1. ordered W0.5Mo0.5Se2 (0001) surface (P-6m2), outermost layer Se, subsurface W, from the bulk band edges: HSE06 electron affinity 3.83 eV
2. ScCu2O4 (110) surface (I4_1/a), outermost layer O, subsurface Sc, from the bulk band edges: r2SCAN electron affinity 5.65 eV
3. FeAlF5 (Immm), (010) surface, ending in F over FeAlF3, from the bulk band edges: HSE06 electron affinity 2.35 eV
4. La3Ta2N5Se2 (I4/mmm), (101) surface, ending in half a plane of La over N, from the bulk band edges: HSE06 electron affinity 3.01 eV